| formula | space group | system | theory | remark | result |
|---|---|---|---|---|---|
| bare anatase TiO2(101) | - | Cl atom (bonded to Cl) of intact adsorbed Cl2, coverage 0.86 per nm² | r2SCAN on r2SCAN+rVV10 geometries | - | Q_Bader of Cl (ground state) 0.03 e |
| boron nitride | F-43m | Va_B defect, total magnetic moment 2 μB for q = +1 and 3 μB for q = 0, metastable configuration at q = +1 | HISS | may be a broken-symmetry spin state; such barriers missed their lab check, and real ones can be far lower | ΔEb for hole capture, q = 0 (classical, from potential energy curves along the configuration coordinate) 0.08 eV; Marcus barrier for hole capture in charge state 0 0.07 eV |
| SiC | P63mc | Si on C's site at the Si core of the basal 90° Shockley partial, 4H polytype, Burgers vector 1/3⟨1-100⟩, line along ⟨11-20⟩, glide plane (0001), core structure: glide set, with the single-period reconstruction, one defect per 12.3 Å of line | HSE06 on r2SCAN geometries | not checked against measurements | lowest-formation-energy charge state in the dislocation core, EF at midgap 0.00 e; lowest-formation-energy charge state in the bulk crystal, EF at midgap 0.00 e; Fermi level above the bulk VBM at which the defect at the core changes between charge states +2 and 0 1.04 eV; ε(+1/0) − E_VBM in the bulk 0.29 eV |
| the gas-phase dissociative ionization e⁻ + SnCl2(NHMe2) → SnCl2⁺ + HNMe2 + 2 e⁻ | - | - | CCSD(T)//ωB97X-D3(BJ) | not checked against measurements | thermochemical onset at 0 K 11.21 eV |
| the reaction Ru(C6H6)(tmm)(g) + 10 HCHO(g) → Ru(s) + 5 C2H2(g) + 10 CO(g) + 11 H2(g) | - | tmm: trimethylenemethane | r2SCAN+rVV10//rev-vdW-DF2 | this method missed its lab check, putting depositions too far uphill | ZPE-uncorrected reaction energy (electronic energies only) 15.53 eV; Gibbs reaction energy at 200 °C, all gases at 1 bar each 3.30 eV; Gibbs reaction energy at 300 °C, all gases at 1 bar each 1.24 eV; Gibbs reaction energy at 400 °C, all gases at 1 bar each -0.84 eV |
| α-cristobalite SiO2(101) with 4.9 single silanols per nm² | - | reaction O-H* + Si(OMe)4 + H2O → O-Si(OMe)3* + MeOH + H2O (first ligand exchange), 1.63 nm² cell | rev-vdW-DF2//r2SCAN+rVV10 | not checked against measurements | joint adsorption energy of both molecules before reaction, negative if bound -1.75 eV; reaction energy from separated reactants to separated products -0.66 eV; E_rxn at the preferred site among those considered (non-interacting reactants to non-interacting products) -0.80 eV; energy of the adsorbed products relative to the separated reactants, prior to desorption -1.67 eV; desorption energy of the two gas-phase products 1.01 eV |
| a single In adatom at a close-packed step of Cu(100) | - | - | DFT-PBEsol | the same calculation in r2SCAN+rVV10 missed its lab check on barriers | upper-terrace diffusion barrier (hopping) 0.271 eV; step-edge diffusion barrier (hopping along the step's foot) 0.179 eV; step-down diffusion barrier via the hopping mechanism, relative to the upper-edge site 0.445 eV; step-edge (Ehrlich–Schwoebel) barrier for interlayer hopping, descent saddle minus terrace saddle 0.223 eV; exchange barrier for interlayer transport down the step, measured from the upper-edge site 0.580 eV; ESB for descent by exchange (descent transition state relative to terrace transition state) 0.357 eV |
| dinickel silicide | Pnma | Pd_Ni defect, most stable of the symmetry-inequivalent sites, chemical-potential limits from the pure elements or the onset of spontaneous vacancies, other compounds neglected | optB86b-vdW on r2SCAN geometries | not checked against measurements | Pd impurity formation energy in the Ni-rich limit, referenced to bulk Pd 0.15 eV; Pd impurity formation energy in the Si-rich limit, referenced to bulk Pd -0.65 eV |